Compound & Symmetry & Case & Method & Remark & Result \\
\hline
gas-phase reaction Si(CH3)3(N(CH3)2) + Si(OCH3)(OSiH3)3 → Si(CH3)3(OCH3) + Si(OSiH3)3(N(CH3)2) & - & second reactant: a molecular model of a methoxy group; surface modeled: silica & transition-state theory with Eckart tunneling on r2SCAN-D4//ωB97X-D3(BJ) & not checked against measurements; part of the path wasn't followed, so the barrier may be higher & log10(k_∞/cm³ molecule⁻¹ s⁻¹) at 100 °C -30.4; log10(k_∞/cm³ molecule⁻¹ s⁻¹) at 200 °C -28.1; log10(k_∞/cm³ molecule⁻¹ s⁻¹) at 300 °C -26.5; log10(k_∞/cm³ molecule⁻¹ s⁻¹) at 400 °C -25.4 \\
amorphous InGaZnO4 (a-InGaZnO4) & - & O atom (bonded to 1 In, 1 Ga and 2 Zn; 3.85 Å from the defect) at an O vacancy holding two H (charge 0; as two H on metals; the missing O was bonded to 1 In and 2 Ga; nearest metals Ga at 2.0 Å, Ga at 2.0 Å, In at 2.4 Å, Zn at 2.9 Å and Zn at 3.0 Å) & HSE06 on r2SCAN geometries & such values missed their lab check; a learned potential made the glass & C_Q (e²qQ/h) of ¹⁷O -2.47 MHz \\
electron-attachment-induced cleavage of vapor-phase GaClI2 into neutral GaI2 and the atomic chlorine anion & - & - & ωB97M-V//ωB97X-D3(BJ) & not checked against measurements & 0 K thermochemical limit for the reaction 0.38 eV \\
a rearranged form of fluorinated monoclinic ZrO2(-111), with F, after adsorbing 1.5 HF per nm² & - & 1.33 nm² cell & r2SCAN+rVV10 & - & mean QTAIM (Bader) atomic charge in the starting surface, surface O subsequently bonded to 1 added H -1.27 e; q_O from Bader analysis, averaged over surface O with 1 bonded added H, after modification -1.32 e; mean O–Zr back-bond length before modification, for back bonds that stay intact, surface O bonded to 1 of the added H 2.093 Å; average length of the unbroken O–Zr back bonds after surface modification, for surface O atoms with 1 added H attached 2.243 Å \\
dissociation of adsorbed MoONCl2 into adsorbed MoOCl2 and N on Mo/N-terminated β-Mo2N(001) & - & - & harmonic transition-state theory on RPBE//rev-vdW-DF2 & - & log10(k_f/s⁻¹) at 200 °C -5.1; log10(k_f/s⁻¹) at 300 °C -1.9; log10(k_f/s⁻¹) at 400 °C 0.4; log10(k_rev/s⁻¹) at 300 °C, per site at unit coverages 0.6 \\
the gas-phase addition WOCl4 + BCl3 → W(BCl2O)Cl5 & - & - & r2SCAN-D4//ωB97X-D3(BJ) & not checked against measurements & relative enthalpy ΔH of the singlet TS in step 2 of 2 at 298 K (separated reactants as zero) -6.1 kJ/mol \\
Si & - & Ru at an interstitial site (Ru_i), charge 0, spin 1, about Td symmetry, nucleus: Si with 4 Si at 2.35 to 2.39 Å and 1 Ru at 2.74 Å, 2.74 Å from the atom with the most spin, mean of 6 alike & PBEsol on HSE06 geometries & - & Voronoi spin population of the atom 0.024 electrons \\
Si0.5Ge0.5(100), with OH on each dimer's Si and H on its Ge, on alternate sides of the row & - & band of the Si-O stretch of OH bonded to Si (mixed with the motion of the slab's own bonds; bend of OH bonded to Si; the higher in wavenumber of 2 such; one mode per cell), 1.2 nm² cell & r2SCAN+rVV10 & not checked against measurements; this method's intensities are noisy on Si and Ge, and weak ones by twofold or more; one random arrangement of the alloy & infrared band strength per cell for out-of-plane polarisation 1.0 km/mol \\
the gas-phase dissociation ZnH(NiPr2) → ZnH + NiPr2 & - & - & B2GP-PLYP-D3(BJ)//ωB97X-D3(BJ) & not checked against measurements & BDE at 0 K 3.16 eV \\
Hf in place of one Ru atom in the top plane of the Ru(10-10) surface & - & - & r2SCAN+rVV10 on rescaled rev-vdW-DF2 geometries & the same calculation in rev-vdW-DF2 missed its lab check on pure metals & E_f(Hf_Ru) with respect to solid Hf and Ru -1.90 eV; energy of the impurity at this site relative to the same kind of site 4.6 Å deep (negative means more stable here) -1.11 eV \\
Σ67 (972)[-111] symmetric tilt grain boundary in fcc Cu & - & - & LAK + Landauer transport & the same calculation in r2SCAN missed its lab check & RA 0.134 fΩ m²; R̄ 13.4 %; G/A (Landauer) 1.003 ×10¹⁵ S/m² \\
CH3 adsorbed on Si-terminated IrSi(011) (axes b < a < c) precovered with 3.2 (Cp) per nm² & - & simulation cell of 1.57 nm² in the surface plane & RPBE//rev-vdW-DF2 & the same calculation in rev-vdW-DF2 missed its lab check on clean surfaces & E_ad (negative = bound) -1.77 eV \\
trigonal PtBi2 & P31m & r2SCAN lattice parameters and atomic positions & r2SCAN & without dispersion, so weakly bound layers or chains may lie too far apart & ⟨v_F⟩ 6.35 ×10⁵ m/s \\
oxygen-deficient Sc-doped rutile TiO2 (2 Ti-site Sc and 1 O vacancy in 8 f.u.) & - & lowest-energy arrangement considered, (101) film with in-plane lattice parameters fixed to those of SnO2, SG P1 & LDA & not checked against measurements & energy of the strained cell relative to the stress-free cell 59.7 meV per formula unit; mean in-plane stress σ_∥ (tension positive) 8.5 GPa; imposed in-plane lattice strain via the basal cell edge (+ = tensile) 2.80 %; in-plane film strain due to the mismatch in c (positive if tensile) 5.59 % \\
α-cristobalite SiO2(101) slab bearing 4.9 single silanols (≡Si-OH) per square nanometer of surface & - & band of the umbrella of CH3 bonded to Si (one mode per cell) at the reacting site after the step O-H* + SiMe2(NMe2)2 → O-SiMe(NMe2)2* + CH4, lateral cell size 1.6 nm² & rev-vdW-DF2 & such values missed their lab check in r2SCAN+rVV10; the product may have lower forms & harm. freq. 1245 cm-1 \\
amorphous Ga-Zn oxide (Ga:Zn = 2:1) & - & O atom (bonded to 3 Ga; 2.91 Å from the defect) at an O vacancy (charge 0; the missing O was bonded to 3 Ga; nearest metals Ga at 1.4 Å, Ga at 1.6 Å, Ga at 2.3 Å, Ga at 3.4 Å and Zn at 3.4 Å) & r2SCAN & not checked against measurements; a learned potential made the glass; with the core hole its sign may differ & initial-state oxygen 1s core-electron binding energy minus its mean value in the film without defects -0.19 eV; defect-induced initial-state shift in the O 1s binding energy of the same atom -0.09 eV \\
ferroelectric LiNbO3 & R3c & interstitial Ta & r2SCAN with HSE06 band edges & a lower state may be missing; the guest may have taken a host atom's site; a further charge may be stable & highest stable defect charge state 5 e \\
isolated neutral Kr–Sn atom pair & - & lowest-energy state found, zero impact parameter, as a function of c.m. collision energy & scalar-relativistic CCSD(T) & not checked against measurements & internuclear separation at closest approach for E = 1000 eV 0.682 Å; internuclear separation at closest approach for E = 3000 eV 0.4787 Å \\
Cu2O(100) with 5.6 bridging OH per nm² (a model of copper's native oxide) & - & reaction O-H* + CoCp2 → O-Co(C5H5)* + CpH (CoCp2 = bis(cyclopentadienyl)cobalt), 1.43 nm² cell & HSE06-D3(BJ)//r2SCAN+rVV10 & not checked against measurements & reaction energy before product desorption, relative to the separated reactants 0.16 eV \\
acid dissociation [Zn(C2H7NO)(H2O)4]²⁺ ⇌ [Zn(C2H7NO)(OH)(H2O)]⁺ + 2 H2O + H⁺ in water & - & ligand, in any protonation state: ethanolamine & PBE0-D3(BJ)/SMD//B3LYP-D4 with no outer waters and a literature proton hydration energy & the same calculation in ωB97M-V/SMD missed its lab check; the method's mean absolute error on like measurements is 4.1 log units & pKa (25 °C) 8.9 \\
In-Ga-Zn oxide (amorphous, 2:1:2 metal atomic ratio) & - & Zn atom (neighbours O at 1.92, 1.94 and 1.96 Å; H at 1.72 Å; nearest metal Zn at 2.87 Å; 1.72 Å from the defect) at an O vacancy holding one H (charge +1; as H on metal; the missing O was bonded to 2 In and 2 Zn; nearest metals Zn at 1.8 Å, Zn at 1.9 Å, In at 2.2 Å, In at 2.6 Å and Ga at 3.4 Å) & HSE06 on r2SCAN geometries & such values missed their lab check; a learned potential made the glass & ⁶⁷Zn quadrupolar coupling constant C_Q 21.4 MHz; asymmetry parameter of the nuclear quadrupole interaction 0.58 \\
tetragonal (P42/nmc) Hf0.5Zr0.5O2:Yb with Yb at a cation-site fraction of 6.25% and compensating V_O at an O-site fraction of 1.56% & - & cell and ions relaxed to zero stress, single Hf15Zr15Yb2O63 SQS cell & PBEsol & not checked against measurements & minimum pseudocubic lattice parameter 5.069 Å; median of the three pseudocubic lattice parameters 5.075 Å; largest pseudocubic lattice parameter 5.150 Å \\
monoclinic HfO2 & - & Bi substituting for Hf (Bi_Hf), total magnetic moment 1 μB for q = 0 and 0 μB for q = -1 & HISS & one charge is never the lowest (negative U); such values missed their lab check & 0 K emission peak width (FWHM) for capture of a CBM electron by the 0 charge state 0.63 eV \\
gaseous InCpCl2⁺ & - & doublet, rearranged, cation of: dichloro(cyclopentadienyl)indium & ωB97X-D3(BJ) & - & shortest d(In–C) 2.286 Å; shortest d(In–Cl) 2.251 Å \\
the C54 TiSi2(001) / Si-terminated fluorite NiSi2(111) junction & - & listed from the bottom up, matched at 7:12 surface cells, strained by up to 2.5%, each crystal's close-packed rows turned from the last one's by 18°, with a the shortest axis and c the longest & LAK + Landauer transport & the same calculation in r2SCAN missed its lab check on sharp joins of pure metals; an idealized interface & RA 2.91 fΩ m²; mean probability of reflection for electrons arriving from the underlying TiSi2 58.3 %; mean R for electrons entering the interface from the upper NiSi2 65.5 %; G/A (Landauer) 0.2127 ×10¹⁵ S/m² \\
model 3 of the SiO2/Si(001) interface & - & Si dangling bond (backed by three Si, a centre of the Pb family) with added OH near the interface, 0.9 Å deep in Si, measured from interface 1 & r2SCAN & one site in one model; the site was built around H, so may be tight; a lower structure may be missing; includes a wider rearrangement of the stack; not checked against measurements & dissociation energy into the defect plus a free OH radical (positive if bound), charge 0 conserved 5.25 eV; binding energy (positive if bound) relative to a free OH radical (Fermi level at the VBM of Si) 5.25 eV; binding energy (positive if bound) relative to a free OH radical (Fermi level at mid-gap of Si) 5.25 eV; binding energy (positive if bound) relative to a free OH radical (Fermi level at the CBM of Si) 5.08 eV \\
Si substituting for Al at the 180° domain wall on (21-30) in wurtzite AlN & - & IDB* wall with kinks 2½ cells apart that move as it steps, under +2% biaxial strain transverse to the polar axis, one defect of charge +1 per 82 Å² of wall & LDA on r2SCAN+rVV10 geometries & not checked against measurements & activation energy for motion of an equal area of pristine domain wall 0.779 eV \\
gas-phase reaction Ge(OiPr)4 + NH3 → Ge(NH2)(OiPr)3 + iPrOH & - & - & r2SCAN-D4//PBE0-D3(BJ) & not checked against measurements; the barrier from the reactants' complex may be much higher & H_TS − ΣH(separated reactants) at 298 K, one step 61.2 kJ/mol \\
clean wurtzite ZnO(10-10) surface & - & reaction MoO2Cl* → MoO2* + Cl* (further dissociation; following MoO2Cl2 → MoO2Cl* + Cl*; the grafted Mo is bonded to two O of the surface), 1.34 nm² slab cell & RPBE//r2SCAN+rVV10 & not checked against measurements & activation energy barrier (E_a) 0.14 eV; backward reaction barrier 0.32 eV \\
ligand redistribution MoOF4(g) + AlCl3(g) → MoOClF3(g) + AlCl2F(g) & - & - & PW6B95-D3(BJ)//ωB97X-D3(BJ) & not checked against measurements & ΔH_r(T = 298 K) -8.6 kJ/mol \\
EI fragmentation As(CF3)3 + e⁻ → [CF3]⁺ + As(CF3)2 + 2e⁻ (gas phase) & - & - & ωB97M-V//ωB97X-D3(BJ) & not checked against measurements & 0 K thermochemical limit for the reaction 11.58 eV \\
In-Ga-Zn oxide (amorphous, 1:1:4 metal atomic ratio) & - & O atom (bonded to 4 Zn at 1.92 to 1.99 Å), sample 2, generated by quenching, no defect introduced & HSE06 on r2SCAN geometries & such values missed their lab check; a learned potential made the glass & C_Q (e²qQ/h) of ¹⁷O -0.56 MHz \\